Compound & System & Theory & Remark & d_O-Si [Å] & O–Mo(ads) bond length [Å] & Accepted H-bond length (H···acceptor, N donor) [Å] \\
\hline
β-Si3N4(0001) with 6.0 OH and 6.0 NH per nm² & surface O atom (bonded to Si, and to Mo of the adsorbate; accepting an H bond from N; level with the adsorbate-free surface's top heavy atom) beside intact adsorbed MoF6, coverage 0.67 per nm² & r2SCAN+rVV10 & the surface is metastable, as it has a lower form; a bond of the surface opens & 1.63 & 1.90 & 1.87 \\